First-principles data

β-Si3N4 (space group P63/m), interstitial C, charge +4, Cs symmetry
functional: RPBE at r2SCAN's lattice
average C–N bond length over 3 bonds to the defect C: 1.371 Å